DFT results

monoclinic Ag₈CdAl₂ in C2/m, (5 1 1̄) face, slab: large by the study of adsorption in BEEF-vdW (on RPBE's structures) => spread of the adsorption energy of H2O over BEEF-vdW's ensemble 0.21 eV, spread of the adsorption energy of NH3 over BEEF-vdW's ensemble 0.21 eV, spread of the adsorption energy of H2O less that of NH3 over BEEF-vdW's ensemble 0.03 eV